First-principles data

We ran r2SCAN+rVV10 on single-layer α-In2Se3-structured Ga2SeTe2 with atomic planes Se/Ga/Te/Ga/Te from the bottom up (AbBaC polar variant clamped to the reference lattice, the reference being the polar form with tetrahedral metal at the bottom) (remark: not checked against measurements; rough, as the gap is nearly or fully closed; the gap closes away from the polar form, so it's sensitive to the k-mesh; the polar form is unstable) and found that its energy relative to the polar form is 1.55 meV per 5-atom cell.